First-principles data

Calculations on CaAuCuSi2 (I-4m2) with PBEsol yield an elastic stiffness coefficient c33 of 200.1 GPa, an elastic stiffness coefficient c44 of 55.59 GPa, a Drude plasma energy ħω_p averaged over directions of 5.538 eV, a bare in-plane plasma frequency ωp,ab of 5.293 eV, an intraband plasma frequency ωp (E ∥ c) of 5.996 eV and a directionally averaged resistivity–mean free path product of 14.14 10⁻¹⁶ Ω m².
Calculations on Ca4CuZn (P4/mmm) with PBEsol yield an elastic stiffness coefficient c33 of 44.32 GPa, an elastic stiffness coefficient c44 of 15.87 GPa, a Drude plasma energy ħω_p averaged over directions of 4.169 eV, a bare in-plane plasma frequency ωp,ab of 4.127 eV, an intraband plasma frequency ωp (E ∥ c) of 4.251 eV and a directionally averaged resistivity–mean free path product of 14.67 10⁻¹⁶ Ω m².
Calculations on LaCd3Al2 (P6/mmm) with rev-vdW-DF2 yield an elastic stiffness coefficient c33 of 105.9 GPa, an elastic stiffness coefficient c44 of 25.30 GPa, a Hill-averaged Poisson ratio of 0.308, a polycrystalline longitudinal sound velocity of 3.819 km s⁻¹, a vt (polycrystal) of 2.011 km s⁻¹ and a Debye temperature (elastic) of 234.7 K.
Calculations on SrRhP (P63/mmc) with PBEsol yield an elastic stiffness coefficient c33 of 108.9 GPa, an elastic stiffness coefficient c44 of 31.26 GPa, a Drude plasma energy ħω_p averaged over directions of 5.513 eV, a bare in-plane plasma frequency ωp,ab of 6.658 eV, an intraband plasma frequency ωp (E ∥ c) of 1.586 eV and a directionally averaged resistivity–mean free path product of 8.976 10⁻¹⁶ Ω m².